Calculated properties

Formula & Symmetry & Method & Remark & Mean electron effective mass [electron masses] \\
\hline
In4GaAlN6 & P3m1 & SCAN+rVV10 & - & 0.08 \\
LiCa2PO & P4/mmm & DFT (PBEsol) & - & 0.18 \\
CuGaSeTe & Cc & DFT (r2SCAN) & - & 0.07 \\
B2NP & P-4m2 & GLLB-SC & - & 0.33 \\
GaB2P2Sb & P3m1 & hybrid DFT (HSE06) & - & 0.31 \\
LiInF4 & Cmmm & PBEsol+SOC & - & 0.57 \\
Pb5Se4Te & R-3m & optB88-vdW & doubtful & 0.13 \\
Sr2Zr3O8 & C2/m & DFT (PBEsol) & - & 1.22 \\
SnGeSi4 & Imm2 & DFT-LDA & doubtful: the gap is so narrow that the bands may be inverted & 0.27 \\
ZrTi2Se3H3I3 & Cm & MS-B86bl & doubtful & 0.99 \\
CsGeO6I & P312 & LAK & - & 0.55 \\
K2SrMgBi2 & P-4m2 & mBJ & - & 0.17 \\